Computed values

one HF molecule on free-standing graphene with a trivacancy, in its physisorption well
functional: r2SCAN+rVV10
remark: the molecule can also react with the sheet
maximum atomic displacement Δr_max within the membrane: 0.01 Å
total magnetization: 1 μ_B